Within optB88-vdW//rev-vdW-DF2, *Al(N(CH$_3$)$_2$)2F → *Al(N(CH$_3$)$_2$)2 + *F on γ-TiAl(110) (Al-terminated) (remark: this method puts whole depositions too far uphill) is found to have a reaction energy (each species adsorbed separately) of 0.51 eV. Within B2GP-PLYP-D3(BJ)//ωB97X-D3(BJ), the dissociation of WF$_3$(NH$_2$) into WF$_2$(NH$_2$) and F in the gas phase (remark: not checked against measurements; a ground state's spin is unsure) is found to have a bond dissociation energy at 0 K of 5.21 eV. A Zn atom (bonded to 4 O; to 5 O without the defect; 2.67 Å from the defect) at an O vacancy (charge +2; the missing O was bonded to 2 In and 1 Zn; nearest metals In at 2.2 Å, Ga at 2.4 Å, Zn at 2.7 Å, Ga at 3.0 Å and In at 3.0 Å) in amorphous InGaZnO4 was studied in r2SCAN (remark: not checked against measurements; a learned potential made the glass; without the cell's charged background, about 0.2 eV higher per unit of positive charge; with the core hole its sign may differ), where its initial-state Zn 1s binding-energy shift (relative to its element's mean in the defect-free film) equals -0.58 eV and its initial-state Zn 1s binding-energy shift (relative to the same atom without the defect) equals -0.31 eV. the reaction Ti(CH3)(Cp)* → Ti(Cp)* + CH3* on Al-terminated Al3Ti(110) was studied in rev-vdW-DF2 (remark: this method puts whole depositions too far uphill), where its reaction energy (each species adsorbed separately) equals -0.12 eV. Within r2SCAN+rVV10//rev-vdW-DF2, C$_2$H$_5$ on Si-terminated Mo$_5$Si$_3$(110) (remark: the same calculation in rev-vdW-DF2 missed its lab check) is found to have a formation energy (against CH4(g) and H2(g)) of 0.81 eV. the gas-phase reaction HfCl3(StBu) → HfCl3(SH) + Me2C=CH2 was studied in CCSD(T)//PBE0-D3(BJ) (remark: not checked against measurements), where its activation enthalpy at 298 K (one step) equals 177.4 kJ/mol. the gas-phase reaction Zr(NEt2)4 + NH3 → Zr(NH2)(NEt2)3 + HNEt2 was studied in transition-state theory on PBE0-D3(BJ) (remark: not checked against measurements; the barrier from the reactants' complex may be much higher), where its log10 of the rate per molecule in s⁻¹ under 100 Pa of the co-reactant (200 °C) equals -0.9, its log10 of the rate per molecule in s⁻¹ under 100 Pa of the co-reactant (300 °C) equals -0.5 and its log10 of the rate per molecule in s⁻¹ under 100 Pa of the co-reactant (400 °C) equals -0.1. Within CCSD(T)//ωB97X-D3(BJ), the gas-phase oxidative addition RhCl(PF3)2 + NH3 → RhH(NH2)Cl(PF3)2 (remark: the same calculation in ωB97M-V missed its lab check on activation energies; its basis overbinds saddles with such heavy atoms, so the barrier is probably too low) is found to have an activation enthalpy at 298 K (from separated reactants, singlet path) of 42.5 kJ/mol. a single interstitial Ru atom in a-TaN (atom relaxed after insertion at the largest voids, unweighted mean over sites) was studied in r2SCAN (remark: not checked against measurements; a learned potential made the glass), where its solution energy (against bulk Ru) equals 0.78 eV. A surface As atom (bonded to 3 Ga, and to Ga of the adsorbate; 0.2 Å below the adsorbate-free surface's top heavy atom) beside reacted GaMe3 (split into C2H6Ga (on As) and CH3 (on Ga)) on clean (110)-oriented GaAs surface (at a coverage of 0.74/nm²) was studied in r2SCAN ΔSCF on r2SCAN+rVV10 geometries (remark: its lab check passed, but had no case like this; its calibration, in a metal, may not carry over; other products may be lower), where its core-level As 3d5/2 binding energy (from the vacuum level of the adsorbate-free surface, calibrated to one measured line) equals 45.87 eV. $\mathrm{O_{i}}$-$\mathrm{O_{i}}$ in baddeleyite-type HfO$_2$ (ground-state configuration in each charge state) was studied in HSE06 (remark: not checked against measurements), where its relaxation volume (charge +2, Fermi level at the valence band top) equals 8.7 Å³, its relaxation volume (charge +2, Fermi level at the conduction band bottom) equals 8.8 Å³, its slope of the formation energy with tensile biaxial strain in the (001) plane (charge +2, Fermi level at the valence band top) equals -84 meV/% and its slope of the formation energy with tensile strain under uniaxial stress along [100] (charge +2, Fermi level at the valence band top) equals -6 meV/%. A $\mathrm{H_{C}}$ center in diamond (C) (q = 0, 1 unpaired e⁻, off-site H, n$_{def}$ = 1 × 10²⁰ cm⁻³) was studied in r2SCAN + T-matrix and Boltzmann transport (remark: this method missed its lab check; leaves out scattering by the defect's spin or reorientation), where its mean phonon-defect scattering rate from the force-constant change alone (4 THz) equals 0.57 ns⁻¹, its mean phonon-defect scattering rate from the force-constant change alone (6 THz) equals 3.7 ns⁻¹, its mean phonon-defect scattering rate from the force-constant change alone (8 THz) equals 39 ns⁻¹, its mean phonon-defect scattering rate from the force-constant change alone (12 THz) equals 100 ns⁻¹, its mean phonon-defect scattering rate from the force-constant change alone (16 THz) equals 160 ns⁻¹ and its mean phonon-defect scattering rate from the force-constant change alone (24 THz) equals 100 ns⁻¹. Within PBE0-D3(BJ)//ωB97X-D3(BJ), gaseous CoCp(CO)⁺ (quartet, cation of: carbonyl(cyclopentadienyl)cobalt) (remark: the doublet is spin-contaminated, so the true gap may differ much; a ground state's spin is unsure) is found to have an electronic energy of the doublet relative to the quartet of 0.21 eV. The reaction [C4H10O3P]* + MoO2Cl2 → Cl* + [C4H10O3P]MoO2Cl* at a full inhibitor layer of butylphosphonic acid (bound by BuPO3H2 → PC4H10O3* + ½ H2; 5.4 per nm²), less one molecule per cell, on clean Cu(111) surface (1.48 nm² supercell) was studied in optB88-vdW//r2SCAN+rVV10 (remark: not checked against measurements; the reference layer relaxed to a lower form), where its reaction energy (from the separated reactants to the adsorbed products) equals -0.90 eV. A $\mathrm{Mg_{Si}}$ center in beta-Si$_3$N$_4$ (No. 176) (charge-neutral, N↑ − N↓ = 2) was studied in r2SCAN, where its displacement of Mg from the lattice site equals 0.08 Å. Within PBE0-D3(BJ)//ωB97X-D3(BJ), dissociative electron attachment to gas-phase TaCl$_4$I yielding I⁻ and TaCl$_4$ (remark: not checked against measurements) is found to have a thermochemical threshold energy at 0 K of -0.75 eV.